DFT results

Q: What does GGA-PBEsol give for a (100)-oriented BaAl2Sn2 surface (I4/mmm, tetragonal) (film thickness 7.0 Å)?
A: The surface energy is 0.60 J/m².

Task: estimate the r2SCAN+rVV10 result for a (11-20)-oriented HgZn4STe4 surface (R3m, rhombohedral) (film thickness 6.4 Å).
Answer: surface energy 0.35 J/m²

Task: estimate the r²SCAN result for a (100)-oriented FePd8 surface (I4/mmm, tetragonal) (film thickness 8.2 Å).
Answer: surface energy 1.86 J/m²

Task: estimate the r2SCAN+rVV10 result for a (10-10)-oriented Ni3Cu5In4 surface (P-3m1, trigonal) (film thickness 11.1 Å).
Answer: surface energy 1.59 J/m²

Task: estimate the MACE-MPA-0 (machine-learned potential) result for the (11-20) surface of BeHgZn2S4 (R3m) (7.5 Å film).
Answer: surface energy 0.23 J/m²

Q: What does HSE give for a (10-10)-oriented iridium trifluoride surface (R-3c, rhombohedral) (film thickness 7.1 Å) (remark: doubtful: it includes the strain energy of another functional's geometry)?
A: The surface energy is 1.60 J/m².

Task: estimate the HSE result for the (10-10) surface of Nb2CoNi3 (P63/mmc) (4.1 Å film) (remark: doubtful: it includes the strain energy of another functional's geometry).
Answer: surface energy 2.19 J/m²

Q: What does rev-vdW-DF2 give for a (10-11)-oriented tungsten dinitride surface (P6422, hexagonal) (film thickness 15.8 Å) (remark: doubtful: it includes the strain energy of another functional's geometry)?
A: The surface energy is 1.68 J/m².

Q: What does PET-MAD-S 1.6 (machine-learned potential) give for a (11-20)-oriented Ti4C2SbP surface (P-6m2, hexagonal) (film thickness 7.9 Å)?
A: The surface energy is 2.23 J/m².

Q: What does PET-OMat-S (machine-learned potential) give for a (101)-oriented Ru2PtAl3 surface (P4/mmm, tetragonal) (film thickness 5.7 Å)?
A: The surface energy is 2.30 J/m².

Q: What does PET-OMat-S (machine-learned potential) give for a (100)-oriented D023 zirconium trialuminide surface (I4/mmm, tetragonal) (film thickness 10.0 Å)?
A: The surface energy is 1.60 J/m².

Q: What does HSE give for a (101)-oriented Nb3Pd2 surface (I4/mmm, tetragonal) (film thickness 5.5 Å) (remark: doubtful: it includes the strain energy of another functional's geometry)?
A: The surface energy is 2.27 J/m².

Q: What does GGA-PBEsol give for a (100)-oriented Zr2TiO6 surface (P42/mnm, tetragonal) (film thickness 7.1 Å)?
A: The surface energy is 1.10 J/m².

Q: What does HSE give for a (100)-oriented Pb3Sn2SeTe4 surface (I4/mmm, tetragonal) (film thickness 6.7 Å) (remark: doubtful: it includes the strain energy of another functional's geometry)?
A: The surface energy is 0.44 J/m².

Q: What does GGA-PBEsol give for a (010)-oriented PtNiGe2 surface (P21/m, monoclinic) (film thickness 7.2 Å)?
A: The surface energy is 1.55 J/m².

Task: estimate the GGA-PBEsol result for the (10-10) surface of Zr3Rh2PdAl3 (P-62m) (18.5 Å film).
Answer: surface energy 2.24 J/m²